{"formula": "Zr4Al7B", "sg": "P-6m2", "xc": "r2SCAN+D3(BJ)-ATM", "average volume per atom [Å^3/atom]": 17.0}
{"formula": "Co₃NiRu₄", "sg": "No. 229", "xc": "LDA", "formation energy per atom [eV atom⁻¹]": 0.35}
{"formula": "LaZn3", "sg": "P63/mmc", "case": "on the lattice of LaAl3", "xc": "HISS", "density of states within about 0.2 eV of the Fermi energy [states/eV per atom]": 0.667}
{"formula": "Cs2KInCl6", "sg": "R-3", "xc": "vdW-DF3-opt1", "conduction-band effective mass [mₑ]": 0.57}
{"formula": "Hf₂Pd₂LiAg", "sg": "No. 38", "xc": "LDA (VWN)", "density of states within about 0.2 eV of the Fermi energy [states/eV per atom]": 0.397}
{"formula": "LuZr3", "sg": "P4/mmm", "xc": "r2SCAN", "average volume per atom [Å^3/atom]": 24.7}
{"formula": "CdPtSn₂O₆", "sg": "No. 65", "case": "-1.5% uniaxial strain along [001]", "xc": "r2SCAN+SOC", "density of states within about 0.2 eV of the Fermi energy [states/eV per atom]": 0.066}
{"formula": "CuAu₃Sb₈", "sg": "No. 12", "xc": "r2SCAN", "density of states within about 0.4 eV of the Fermi energy [states/eV per atom]": 0.398, "highest Γ-point phonon frequency of the simulation cell [cm^-1]": 172.8, "ΔH_mix relative to CuSb₂ (Pnnm) and AuSb₂ (Pnnm) [meV per atom]": -3.412}
{"formula": "InGaPAs", "sg": "No. 25", "case": "-1.2% uniaxial strain along [001]", "xc": "PET-OMat-S+D3(BJ) (machine-learned potential)", "average volume per atom [Å^3/atom]": 24.1}
{"formula": "Sc₃Sb₂Se", "sg": "No. 164", "xc": "SCAN", "calculated bandgap [eV]": 0.00}
{"formula": "Ba₄BiAsO₈", "sg": "No. 65", "case": "-0.75% uniaxial strain along [100]", "xc": "r2SCAN-L", "calculated minimum vertical band gap [eV]": 2.035}
{"formula": "CoAu₅", "sg": "No. 65", "xc": "LDA+SOC", "remark": "not the ground state", "density of states within about 0.2 eV of the Fermi energy [states/eV per atom]": 1.184, "largest on-site spin moment [Bohr magnetons]": 1.660, "largest magnitude of the atomic orbital moment μ_L [Bohr magnetons]": 0.128}
{"formula": "KLi₂Sb", "sg": "No. 59", "xc": "PET-OMAD-S+D3(BJ) (machine-learned potential)", "lowest zone-center optical phonon frequency (negative if imaginary) [cm^-1]": 83.08}
{"formula": "Nb5W3", "sg": "P4/mmm", "xc": "PET-OMAD-S (machine-learned potential)", "average volume per atom [Å^3/atom]": 16.8}
{"formula": "CuNi2Sn", "sg": "P4/mmm", "xc": "r2SCAN", "density of states within about 0.4 eV of the Fermi energy [states/eV per atom]": 0.489, "highest Γ-point phonon frequency of the simulation cell [cm^-1]": 257.7}
{"formula": "Nb₂CP₂", "sg": "No. 12", "xc": "vdW-DF-cx", "average volume per atom [Å^3/atom]": 13.8}